DFT results

MoMn2B4 (Immm), (100) surface, 4.5 Å film by PBEsol => average distance from each atom to its closest neighbor 1.932 Å, slab thickness between the outermost nuclei 3.032 Å, minimum nearest-neighbour distance 1.725 Å
Zr6C3O2 (C2/m) by HSE06 => density of states within about 0.4 eV of the Fermi energy 0.247 states/eV per atom
Ni5InTe (P4/mmm), neutral Te vacancy (V(Te)), 28-atom host supercell by PBEsol => density of states within about 0.4 eV of the Fermi energy 0.963 states/eV per atom
Cs2PbF6 (P-3m1) by PBEsol => effective mass of electrons 0.97 m₀
Ba2CuWO6 (I4/mmm), N-for-O substitution (N(O)) (5-fold site), site fraction 1/24 by HSE06 (remark: doubtful: the moment doesn't fit the electron count, so bands are partly filled on this k-mesh) => theoretical largest Eg near the Fermi energy 1.996 eV, theoretical energy gap between occupied and unoccupied states 0.000 eV, total magnetization of the cell 4.5 μ_B, maximum spin magnetic moment on a single atom 0.837 μ_B
AuCu7Sn8 (P2/m), As-for-Sn substitution (As(Sn)) (site 3 of 3), site fraction 1/16 by SOGGA (remark: doubtful: it includes the strain energy of another functional's geometry) => energy of substitution 0.4 eV
La3Co3Ni3As5P (Cmme), close pair by PBEsol => density of states within about 0.4 eV of the Fermi energy 0.597 states/eV per atom, pair interaction energy (negative = attractive) -0.076 eV
(10-10) MgCdZnS3 surface (P63mc), 6.9 Å thin film by HSE03 => theoretical smallest valence-to-conduction band gap at the same k-point 1.117 eV